| Formula | Space group | Case | Method | Remark | Result |
|---|---|---|---|---|---|
| half-Heusler NiTiSb(110) | - | 10.4 Å thick film | v2-sregTM | - | WF 4.44 eV |
| monoclinic Sn2PSe2 | #12 | - | OFR2 | - | density of states N(E) averaged over approximately EF ± 0.4 eV 0.256 states/eV per atom |
| fcc NpH2 | - | - | MACE-MPA-0 (machine-learned potential) | not the ground state | volume 12.1 Å^3/atom |
| Mg4HgPbSe4Te2 | Cm | - | GGA-PBEsol | - | bulk modulus 40 GPa |
| rhombohedral BiInCs2I6 | #148 | - | GGA-PBEsol | without LO-TO splitting | highest Γ-point phonon frequency 111 cm^-1 |
| orthorhombic Ga4AuAgLa2 | #38 | - | r2SCAN+SOC | - | heat of formation -0.65 eV/atom |
| K2CdGeO4 | I-4 | (100) surface, 8.8 Å film | GGA-PBEsol | - | calculated direct band gap 2.112 eV |
| monoclinic InZnLa | #12 | - | GGA-PBEsol | - | density of states N(E) averaged over approximately EF ± 0.4 eV 0.660 states/eV per atom; Hill-averaged shear modulus GH 36.05 GPa; E_VRH 89.59 GPa; ν_VRH 0.242; polycrystalline longitudinal sound velocity 3.825 km s⁻¹; shear sound speed (polycrystalline) 2.230 km s⁻¹ |
| hexagonal HgMnSe2 | #194 | neutral selenium vacancy defect, 32-atom simulation cell, with respect to the elemental phases | mBEEF | doubtful: it includes the strain energy of another functional's geometry | E_f 0.72 eV |
| orthorhombic Zr3MgN | #47 | neutral zirconium vacancy defect (site 2 of 2), supercell of 30 atoms | r²SCAN | - | density of states N(E) averaged over approximately EF ± 0.4 eV 0.629 states/eV per atom |
| monoclinic ordered Sn0.375Ge0.625 | #8 | antimony substituting for tin (site 3 of 3), 1/12 substitution | r²SCAN | - | unit-cell edge length a 15.79 Å; length of lattice vector b 4.256 Å; c lattice constant 7.369 Å; average distance from the impurity site to the 4 nearest atoms 2.747 Å; lattice volume change on a per-atom basis 0.517 % |
| rhombohedral SnCu2Cl6 | #146 | - | HISS | - | calculated band gap 3.00 eV |
| rhombohedral Sc4C2F | #166 | - | GGA-PBEsol | - | unit-cell edge length a 3.284 Å; c lattice constant 33.02 Å; density 3.600 g/cc; ⟨dNN⟩ 2.264 Å; shortest nearest-neighbor distance 2.204 Å |
| CaFe2SiP | - | (100) film, about 8 Å thick | vdW-DF-cx | - | WF 3.61 eV |
| hexagonal Zn3Cu2Y | #191 | gold substituting for copper, 1/12 substitution | WC | - | density of states N(E) averaged over approximately EF ± 0.4 eV 0.455 states/eV per atom |
| tetragonal NiRu2Hf3(110) | #123 | 11.3 Å thick film | HSE | - | calculated band gap 0.00 eV |
| trigonal Zn2Ag2CaBa | #164 | - | r²SCAN | - | heat of formation -0.27 eV/atom |
| trigonal BiRhBaO6 | #149 | - | LDA | - | largest single-site spin moment (m_max) 0.969 μ_B |
| monoclinic BiTeO3I | #14 | tin substituting for bismuth, 1/4 substitution | GGA-PBEsol | - | total spin moment ms of the cell 1 μ_B; largest single-site spin moment (m_max) 0.449 μ_B |
| rhombohedral Fe2Zn25Se27 | #160 | dopants on mutually distant sites | GGA-PBEsol | - | total spin moment ms of the cell 8 μ_B; largest single-site spin moment (m_max) 3.204 μ_B |
| TaSiC2 | Cm | - | HSE | - | density of states N(E) averaged over approximately EF ± 0.4 eV 0.225 states/eV per atom |
| AlAg2Ba | - | (11-20)-oriented slab, film thickness ~11 Å, plane indexed on the ordered lattice, Cu replacing the outermost Ag atoms | HSE | - | density of states N(E) averaged over approximately EF ± 0.2 eV 0.571 states/eV per atom |
| orthorhombic AlRh5(010) | #65 | 11.4 Å thick film | HSE | - | density of states N(E) averaged over approximately EF ± 0.2 eV 0.713 states/eV per atom |
| tetragonal SnZn2AuSr(100) | #107 | 6.7 Å thick film | GGA-PBEsol | - | WF 3.78 eV |
| hexagonal SnTi3(10-11) | - | 3.4 Å thick film | r²SCAN | - | WF 3.78 eV |
| Mg2Pt9Ag | P4/mmm | - | r²SCAN | - | density of states N(E) averaged over approximately EF ± 0.4 eV 0.745 states/eV per atom |
| MgPdGa | - | (10-10) film, about 8 Å thick (on the ordered crystal's own axes), with Y for the outermost Ga | GGA-PBEsol | - | ⟨dNN⟩ 2.614 Å; z_max − z_min of the atomic positions 7.449 Å; substituent–host nearest-neighbor distance in the film 2.712 Å |
| CsCl-type InY | - | neutral indium vacancy defect, supercell of 32 atoms | r²SCAN | - | average displacement of first-nearest-neighbor atoms away from the defect site -0.056 Å; maximum atomic displacement in the host lattice 0.074 Å |
| monoclinic SnGeSe3 | #14 | ultrathin sheet, 1 ML | HISS | - | calculated band gap 2.44 eV |
| trigonal Nb2SrBa3O9 | #164 | copper substituting for niobium, 1/4 substitution | PET-OMat-S (machine-learned potential) | - | energy of substitution 10.15 eV |
| Ti6InSb2 | P-62m | - | MACE-MPA-0 (machine-learned potential) | - | minimum optical phonon frequency ω_min at the Γ point (imaginary modes negative) 63.96 cm^-1 |
| monoclinic Al2TiBr8 | #15 | - | HSE06+D3(BJ) | doubtful | calculated largest gap near EF 2.850 eV |